r²SCAN predicts that Se<sub>6</sub>TiZr<sub>2</sub> (space group P-3m1) has an electronic density of states near the Fermi level (within about 0.2 eV) of 0.369 states/eV per atom. PBEsol predicts that OsFeSb3As (space group Pm) has a lattice parameter along the a axis of 5.740 Å, a lattice constant b of 3.119 Å, a unit-cell parameter c of 6.432 Å, a density of 9.899 g/cm³, a ⟨d<sub>NN</sub>⟩ of 2.475 Å and a lattice angle β of the conventional cell of 91.14 degrees. LDA predicts that MnNi2Cu (space group Cmmm) (+1% uniaxial strain along [100], other dimensions held) has a ⟨d<sub>NN</sub>⟩ of 2.451 Å, a smallest first-neighbour distance of manganese of 2.451 Å and a d<sub>max</sub> from Mn to its first coordination shell of 2.514 Å. rigid-ion Morse (force field) predicts that ilmenite-type zinc metasilicate (space group R-3) has a Hill shear modulus of 80.92 GPa, a VRH-averaged elastic modulus E of 213.8 GPa and an isotropic Poisson ratio (VRH) of 0.321.